Simulation summary

We ran r²SCAN on Zn on Al's site in alpha-AlF3 [R-3c] and found that its nearest-neighbour distance d$_{NN}$ of Zn (neighbour: F), charge 0 is 1.84 angstrom and its Δr(Zn) from the lattice site, q = 0 is 0.00 angstrom.